* CdTe, F on the Te site (F(Te)), lowest-energy configuration for each charge state: hybrid DFT (HSE06) (remark: a charge isn't stable at this strain; not checked against measurements) defect level E(+1/-1) − Ev, hydrostatic strain with ΔV/V₀ = +1.5% 1.545 eV, ε(+1/-1) − E_VBM at +2% (001) biaxial strain, lowest-energy orientation 1.434 eV